DFT results

| formula | case | functional | result |
|---|---|---|---|
| gas-phase reaction MoH2Cp2 + C6H5OH → MoH2(OC6H5)Cp + CpH | second reactant: a molecular model of a phenolic hydroxyl; surface modeled: an oxidised carbon mask, or a resist | ωB97X-D3(BJ) | Mo-O distance (new bond in the first product) 1.85 Å; Mo-O Mayer bond order (new bond in the first product) 0.86; Hirshfeld charge on the Mo in the first product 0.47 e; H-C distance (new bond in the second product) 1.11 Å; H-C Mayer bond order (new bond in the second product) 0.92 |
| first intermediate of Mo–O bond scission in MoO2(OH)-OMoO2OH (MoO3 cluster model) by HF in water | 6 further explicit waters, etchant at 1 mol/L, a path on which the metal first binds the new group; at this point: with the bond whole and a new group other than water on the metal | B3LYP-D4/C-PCM | Mo-O distance (bond to the leaving group) 1.863 Å; Mo-F distance (new bond) 1.942 Å; angle between the new bond and the bond to the leaving group 150 degrees |
| product complex of the gas-phase reaction MoO2(acac)2 + Si(NH2)3 → MoO(acac)2 + Si(O)(NH2)3 | doublet; second reactant: a molecular model of a K centre, which is a threefold Si with an unpaired electron; surface modeled: silicon nitride; acac: acetylacetonate | ωB97X-V | Mo-O distance (bond that the reaction breaks) 1.90 Å; Mo-O Mayer bond order (bond that the reaction breaks) 0.89; Si-O distance (bond that the reaction forms) 1.64 Å; Si-O Mayer bond order (bond that the reaction forms) 1.09 |
| intermediate (IM) on the aqueous-phase pathway for Mo–O bond breaking by HF in the MoO2(OH)-OMoO2OH cluster model of MoO3 | 4 further explicit waters, etchant at 1 mol/L, a path on which the metal first binds the new group; at this point: with the bond whole and a new group other than water on the metal | B3LYP-D4/C-PCM | Mo-O distance (bond to the leaving group) 1.943 Å; Mo-F distance (new bond) 1.921 Å; angle between the new bond and the bond to the leaving group 152 degrees |